DFT results

compound  symmetry  system  functional  remark  line energy (core and elastic parts) [eV/Å]  excess volume per unit length [Å³/Å]
Al  Fm$\bar{3}$m  pure-edge Lomer dislocation with b = a/2⟨110⟩, Burgers vector 1/2⟨110⟩, line along ⟨110⟩, glide plane (001), core structure: compact, dipole array with cores 42 Å apart  DFT (PBEsol)  not checked against measurements  0.692  6.8